DFT results

Ca1 Li1 Sb1 (space group Pnma) (temperature: 300) was studied in Boltzmann equation in PET-MAD, on a structure that the potential relaxed and DFT didn't, where its coherence fraction κC/κL at 300 K (MLIP, BTE) equals 3 %, its fraction of the scattering of heat-carrying phonons arising from four-phonon (4ph) processes at 300 K in a Boltzmann transport calculation with a machine learning interatomic potential (MLIP) equals 8 % and its MLIP-BTE mean free path Λ50 at 50% thermal conductivity accumulation at 300 K equals 24.9 nm.
lithium monouranate (space group Pbam) (temperature: 300) was studied in Boltzmann equation in PET-OMat, on a structure that the potential relaxed and DFT didn't, where its coherence fraction κC/κL at 300 K (MLIP, BTE) equals 4 %, its fraction of the scattering of heat-carrying phonons arising from four-phonon (4ph) processes at 300 K in a Boltzmann transport calculation with a machine learning interatomic potential (MLIP) equals 4 % and its MLIP-BTE mean free path Λ50 at 50% thermal conductivity accumulation at 300 K equals 35.4 nm.
Within Boltzmann equation in PET-MAD, on a structure that the potential relaxed and DFT didn't, Br1 I3 O1 Sr3 (space group P-1) (temperature: 300) is found to have a coherence fraction κC/κL at 300 K (MLIP, BTE) of 45 %, a fraction of the scattering of heat-carrying phonons arising from four-phonon (4ph) processes at 300 K in a Boltzmann transport calculation with a machine learning interatomic potential (MLIP) of 11 % and a MLIP-BTE mean free path Λ50 at 50% thermal conductivity accumulation at 300 K of 2.7 nm.
Within Boltzmann equation in PET-MAD, on a structure that the potential relaxed and DFT didn't, Ge1 In7 Ir1 O8 (space group I4mm) (temperature: 300) is found to have a coherence fraction κC/κL at 300 K (MLIP, BTE) of 5 %, a fraction of the scattering of heat-carrying phonons arising from four-phonon (4ph) processes at 300 K in a Boltzmann transport calculation with a machine learning interatomic potential (MLIP) of 7 % and a MLIP-BTE mean free path Λ50 at 50% thermal conductivity accumulation at 300 K of 76.3 nm.
Within Boltzmann equation in PET-OMat, on a structure that the potential relaxed and DFT didn't, Fe1 Ge1 W1 (space group F-43m) (temperature: 300) is found to have a coherence fraction κC/κL at 300 K (MLIP, BTE) of 0.0 %, a fraction of the scattering of heat-carrying phonons arising from four-phonon (4ph) processes at 300 K in a Boltzmann transport calculation with a machine learning interatomic potential (MLIP) of 3 % and a MLIP-BTE mean free path Λ50 at 50% thermal conductivity accumulation at 300 K of 83.6 nm.
beryllium arsenide (space group P42/nmc) (temperature: 300) was studied in Boltzmann equation in PET-MAD, on a structure that the potential relaxed and DFT didn't, where its coherence fraction κC/κL at 300 K (MLIP, BTE) equals 3 %, its fraction of the scattering of heat-carrying phonons arising from four-phonon (4ph) processes at 300 K in a Boltzmann transport calculation with a machine learning interatomic potential (MLIP) equals 9 % and its MLIP-BTE mean free path Λ50 at 50% thermal conductivity accumulation at 300 K equals 21.6 nm.
K2ThO3 (space group C2/m) (temperature: 300) was studied in Boltzmann equation in PET-MAD, on a structure that the potential relaxed and DFT didn't, where its coherence fraction κC/κL at 300 K (MLIP, BTE) equals 25 %, its fraction of the scattering of heat-carrying phonons arising from four-phonon (4ph) processes at 300 K in a Boltzmann transport calculation with a machine learning interatomic potential (MLIP) equals 26 % and its MLIP-BTE mean free path Λ50 at 50% thermal conductivity accumulation at 300 K equals 3.3 nm.
Within Boltzmann equation in PET-MAD, on a structure that the potential relaxed and DFT didn't, thorium nitride fluoride (space group F-43m) (temperature: 300) is found to have a coherence fraction κC/κL at 300 K (MLIP, BTE) of 4 %, a fraction of the scattering of heat-carrying phonons arising from four-phonon (4ph) processes at 300 K in a Boltzmann transport calculation with a machine learning interatomic potential (MLIP) of 9 % and a MLIP-BTE mean free path Λ50 at 50% thermal conductivity accumulation at 300 K of 33.5 nm.
K3CuAg2P2 (space group C2/m) (temperature: 300) was studied in Boltzmann equation in PET-MAD, on a structure that the potential relaxed and DFT didn't, where its coherence fraction κC/κL at 300 K (MLIP, BTE) equals 16 %, its fraction of the scattering of heat-carrying phonons arising from four-phonon (4ph) processes at 300 K in a Boltzmann transport calculation with a machine learning interatomic potential (MLIP) equals 16 % and its MLIP-BTE mean free path Λ50 at 50% thermal conductivity accumulation at 300 K equals 9.3 nm.
Within Boltzmann equation in PET-OMat, on a structure that the potential relaxed and DFT didn't, Ba2CaUO6 (space group P21/c) (temperature: 300) is found to have a coherence fraction κC/κL at 300 K (MLIP, BTE) of 22 %, a fraction of the scattering of heat-carrying phonons arising from four-phonon (4ph) processes at 300 K in a Boltzmann transport calculation with a machine learning interatomic potential (MLIP) of 9 % and a MLIP-BTE mean free path Λ50 at 50% thermal conductivity accumulation at 300 K of 9.4 nm.
Within Boltzmann equation in PET-MAD, on a structure that the potential relaxed and DFT didn't, Ac1 La1 O3 (space group P-3m1) (temperature: 300) is found to have a coherence fraction κC/κL at 300 K (MLIP, BTE) of 9 %, a fraction of the scattering of heat-carrying phonons arising from four-phonon (4ph) processes at 300 K in a Boltzmann transport calculation with a machine learning interatomic potential (MLIP) of 13 % and a MLIP-BTE mean free path Λ50 at 50% thermal conductivity accumulation at 300 K of 10.6 nm.
Within Boltzmann equation in PET-MAD, on a structure that the potential relaxed and DFT didn't, silver tantalate (space group R-3c) (temperature: 300) is found to have a coherence fraction κC/κL at 300 K (MLIP, BTE) of 12 %, a fraction of the scattering of heat-carrying phonons arising from four-phonon (4ph) processes at 300 K in a Boltzmann transport calculation with a machine learning interatomic potential (MLIP) of 13 % and a MLIP-BTE mean free path Λ50 at 50% thermal conductivity accumulation at 300 K of 6.7 nm.
Within Boltzmann equation in PET-MAD, on a structure that the potential relaxed and DFT didn't, Ag2 Na1 O4 Sb1 (space group P2/c) (temperature: 300) is found to have a coherence fraction κC/κL at 300 K (MLIP, BTE) of 24 %, a fraction of the scattering of heat-carrying phonons arising from four-phonon (4ph) processes at 300 K in a Boltzmann transport calculation with a machine learning interatomic potential (MLIP) of 12 % and a MLIP-BTE mean free path Λ50 at 50% thermal conductivity accumulation at 300 K of 1.8 nm.
double perovskite Ba2MgUO6 (temperature: 300) was studied in Boltzmann equation in PET-OMat, on a structure that the potential relaxed and DFT didn't, where its coherence fraction κC/κL at 300 K (MLIP, BTE) equals 12 %, its fraction of the scattering of heat-carrying phonons arising from four-phonon (4ph) processes at 300 K in a Boltzmann transport calculation with a machine learning interatomic potential (MLIP) equals 17 % and its MLIP-BTE mean free path Λ50 at 50% thermal conductivity accumulation at 300 K equals 4.0 nm.
NaReN2 (space group R3m) (temperature: 300) was studied in Boltzmann equation in PET-MAD, on a structure that the potential relaxed and DFT didn't, where its coherence fraction κC/κL at 300 K (MLIP, BTE) equals 0.0 %, its fraction of the scattering of heat-carrying phonons arising from four-phonon (4ph) processes at 300 K in a Boltzmann transport calculation with a machine learning interatomic potential (MLIP) equals 10 % and its MLIP-BTE mean free path Λ50 at 50% thermal conductivity accumulation at 300 K equals 104.9 nm.
Within Boltzmann equation in PET-MAD, on a structure that the potential relaxed and DFT didn't, strontium metaborate (space group C2/c) (temperature: 300) is found to have a coherence fraction κC/κL at 300 K (MLIP, BTE) of 7 %, a fraction of the scattering of heat-carrying phonons arising from four-phonon (4ph) processes at 300 K in a Boltzmann transport calculation with a machine learning interatomic potential (MLIP) of 25 % and a MLIP-BTE mean free path Λ50 at 50% thermal conductivity accumulation at 300 K of 5.8 nm.
LiBaRhS3 (space group Cmcm) (temperature: 300) was studied in Boltzmann equation in PET-MAD, on a structure that the potential relaxed and DFT didn't, where its coherence fraction κC/κL at 300 K (MLIP, BTE) equals 2 %, its fraction of the scattering of heat-carrying phonons arising from four-phonon (4ph) processes at 300 K in a Boltzmann transport calculation with a machine learning interatomic potential (MLIP) equals 6 % and its MLIP-BTE mean free path Λ50 at 50% thermal conductivity accumulation at 300 K equals 50.5 nm.
Within Boltzmann equation in PET-MAD, on a structure that the potential relaxed and DFT didn't, selenium(VI) oxide (space group R-3c) (temperature: 300) is found to have a coherence fraction κC/κL at 300 K (MLIP, BTE) of 1 %, a fraction of the scattering of heat-carrying phonons arising from four-phonon (4ph) processes at 300 K in a Boltzmann transport calculation with a machine learning interatomic potential (MLIP) of 2 % and a MLIP-BTE mean free path Λ50 at 50% thermal conductivity accumulation at 300 K of 62.5 nm.
Within Boltzmann equation in PET-MAD, on a structure that the potential relaxed and DFT didn't, Ba1 S3 Te1 (space group Pnma) (temperature: 300) is found to have a coherence fraction κC/κL at 300 K (MLIP, BTE) of 31 %, a fraction of the scattering of heat-carrying phonons arising from four-phonon (4ph) processes at 300 K in a Boltzmann transport calculation with a machine learning interatomic potential (MLIP) of 15 % and a MLIP-BTE mean free path Λ50 at 50% thermal conductivity accumulation at 300 K of 3.8 nm.
Na2YbCdSb2 (space group Pmc21) (temperature: 300) was studied in Boltzmann equation in PET-OMat, on a structure that the potential relaxed and DFT didn't, where its coherence fraction κC/κL at 300 K (MLIP, BTE) equals 24 %, its fraction of the scattering of heat-carrying phonons arising from four-phonon (4ph) processes at 300 K in a Boltzmann transport calculation with a machine learning interatomic potential (MLIP) equals 14 % and its MLIP-BTE mean free path Λ50 at 50% thermal conductivity accumulation at 300 K equals 11.6 nm.
Within Boltzmann equation in PET-MAD, on a structure that the potential relaxed and DFT didn't, Li2 Na1 P1 S4 (space group Pna21) (temperature: 300) is found to have a coherence fraction κC/κL at 300 K (MLIP, BTE) of 25 %, a fraction of the scattering of heat-carrying phonons arising from four-phonon (4ph) processes at 300 K in a Boltzmann transport calculation with a machine learning interatomic potential (MLIP) of 15 % and a MLIP-BTE mean free path Λ50 at 50% thermal conductivity accumulation at 300 K of 18.3 nm.
Within Boltzmann equation in PET-MAD, on a structure that the potential relaxed and DFT didn't, La5 Te8 Tl1 (space group I-4) (temperature: 300) is found to have a coherence fraction κC/κL at 300 K (MLIP, BTE) of 18 %, a fraction of the scattering of heat-carrying phonons arising from four-phonon (4ph) processes at 300 K in a Boltzmann transport calculation with a machine learning interatomic potential (MLIP) of 10 % and a MLIP-BTE mean free path Λ50 at 50% thermal conductivity accumulation at 300 K of 12.4 nm.
Within Boltzmann equation in PET-MAD, on a structure that the potential relaxed and DFT didn't, Na2Be2AsP (space group P-6m2) (temperature: 300) is found to have a coherence fraction κC/κL at 300 K (MLIP, BTE) of 1 %, a fraction of the scattering of heat-carrying phonons arising from four-phonon (4ph) processes at 300 K in a Boltzmann transport calculation with a machine learning interatomic potential (MLIP) of 22 % and a MLIP-BTE mean free path Λ50 at 50% thermal conductivity accumulation at 300 K of 25.0 nm.
Ge1 K2 O6 Te1 (space group R3) (temperature: 300) was studied in Boltzmann equation in PET-MAD, on a structure that the potential relaxed and DFT didn't, where its coherence fraction κC/κL at 300 K (MLIP, BTE) equals 4 %, its fraction of the scattering of heat-carrying phonons arising from four-phonon (4ph) processes at 300 K in a Boltzmann transport calculation with a machine learning interatomic potential (MLIP) equals 5 % and its MLIP-BTE mean free path Λ50 at 50% thermal conductivity accumulation at 300 K equals 35.7 nm.